Simulation summary

Calculations on alpha-WP2 with DFT-PBEsol yield an enthalpy of formation of -0.5 eV per atom.
With DFT-PBE, we obtain for a nanosheet of ScSbSeTe2 (remark: doubtful) an ionisation energy of 5.8 eV.
Calculations on a nanosheet of HfPtSe2Te2 with DFT-PBE yield a mean distance to the closest neighbouring atom of 2.622 Å, a vertical height h between the lowest and highest atoms of 3.562 Å, a cell parameter a of 3.875 Å, a cell parameter along the b axis of 6.373 Å and an average of the 6 shortest interatomic distances from the Pt site of 2.670 Å.
With DFT-PBE, we obtain for ZrSnHf2Si2O12 (C2) (-3% uniaxial strain along [010], other dimensions held) (remark: doubtful) a reciprocal of the direction-averaged inverse hole effective mass of 3.094 m₀.
With DFT-PBEsol, we obtain for Ti3MoAl8 (Imm2) an enthalpy of formation of -0.4 eV per atom.
With DFT-PBEsol, we obtain for Ni4AgCuSb2 (Pm) a V/N of 14 A^3/atom.
With PBE+D3(BJ), we obtain for MgZrO3 (P4mm) an enthalpy of formation of -2.8 eV per atom.
With rVV10, we obtain for Al4TeSeS2 (P3m1) (at 1.5 GPa) a calculated minimum direct energy gap of 0.977 eV.
With DFT-PBEsol, we obtain for In3GaSe4 (I-42m) a V/N of 26 A^3/atom.
With GW (G0W0@PBE), we obtain for Ga2Al2PAs3 (Cm) a calculated band gap of 1.9 eV.
Calculations on YBi2O4Cl (P4/mmm) with DFT-PBEsol yield a bulk elastic modulus of 77 GPa.
With DFT-PBE, we obtain for GaSc2N3 (P3m1) an enthalpy of formation of -1.2 eV per atom.
With PET-OMat-S (machine-learned potential), we obtain for Ni2Ge (Pnma) a V/N of 12 A^3/atom.
Calculations on Ti3Mo3Si5 (Cm) with PET-OMAD-S (machine-learned potential) yield a lowest Γ-point phonon frequency excluding acoustic modes (imaginary reported as negative) of 66.70 1/cm.
Calculations on WMoTe4 (P-6m2) with LDA (VWN) yield an effective mass of electrons of 0.46 m₀.
Calculations on ZrTiSe4 (P2/m) (-3% biaxial strain in the (100) plane) with PBE+D3(BJ) yield a cell parameter a of 6.015 Å, a cell parameter along the b axis of 3.505 Å, a unit-cell edge length c of 6.077 Å, a theoretical density of 5.898 g cm⁻³, a mean distance to the closest neighbouring atom of 2.568 Å and a shortest center-to-vertex distance in the Zr coordination polyhedron of 2.635 Å.